1. a-HfO2, reaction Hf-O + H2O → Hf-OH + H-O of one molecule with one Hf-O bond, at one 2.21 Å bond picked as typical, with the attacked Hf bonded to 6 O, and the leaving O to 4 Hf at angles of 92°, 97° and 121° to the bond, at the transition state: r²SCAN+rVV10 (remark: a learned potential made the glass; other bonds change too) attacked-Hf Bader charge 2.61 e, partial charge (Bader) on the leaving O -1.36 e, partial charge (Bader) on the molecule's O -1.30 e, Bader charge q(H) of the transferred atom 0.62 e
2. a-HfSiO4, reaction Hf-O + H2 → Hf-H + H-O of one molecule with one Hf-O bond, at one 2.24 Å bond picked as typical, with the attacked Hf bonded to 6 O, and the leaving O to 1 Si and 2 Hf at angles of 104° and 127° to the bond, with the molecule beside it, before it reacts: r²SCAN+rVV10 (remark: a learned potential made the glass) attacked-Hf Bader charge 2.66 e, partial charge (Bader) on the leaving O -1.51 e, Bader charge q of the attacking H from the incoming molecule -0.02 e, Bader charge q(H) of the transferred atom 0.02 e
3. a-HfAl2O5, reaction Hf-O + H2O → Hf-OH + H-O of one molecule with one Hf-O bond, at one 2 Å bond picked as typical, with the attacked Hf bonded to 7 O, and the leaving O to 1 Al and 2 Hf at angles of 103° and 121° to the bond, with the molecule beside it, before it reacts: r²SCAN+rVV10 (remark: a learned potential made the glass) attacked-Hf Bader charge 2.63 e, partial charge (Bader) on the leaving O -1.42 e, partial charge (Bader) on the molecule's O -1.34 e, Bader charge q(H) of the transferred atom 0.64 e
4. a-Hf2Si2O5N2, reaction Hf-O + H2O → Hf-OH + H-O of one molecule with one Hf-O bond, at one 2.21 Å bond picked for a low transition state, with the attacked Hf bonded to 6 O, and the leaving O to 3 Hf at angles of 99° and 137° to the bond, before the molecule comes: r²SCAN+rVV10 (remark: a learned potential made the glass) attacked-Hf Bader charge 2.64 e, partial charge (Bader) on the leaving O -1.29 e